compound; system; theory; remark; Co-Cl bond length within the adsorbate [Å]
Co(tmeda)(CH3)Cl adsorbed on Co(0001); tmeda: tetramethylethylenediamine; rev-vdW-DF2; some starts fell apart, so it may be short-lived; 2.32